Calculated properties

CaLaAsTe (R3m) | r2SCAN | wavenumber of the lowest-lying optical phonon at the Brillouin zone centre (negative if imaginary): 91.01 cm-1 | mean clamped-ion dielectric constant: 8.512 | long-wavelength refractive index n∞ averaged over polarisation directions: 2.917
Zn6S5Te (Cm) | LDA (remark: doubtful: it includes the strain energy of another functional's geometry) | enthalpy of formation: -0.76 eV/atom
Li2InAlSeS3 (P1), +1.6% biaxial strain in the (001) plane | M08-HX | calculated minimum direct energy gap: 5.922 eV
LaAuZnAs2 (P3m1) | r2SCAN (remark: without LO-TO splitting) | highest-frequency Γ mode without LO–TO splitting: 183 cm-1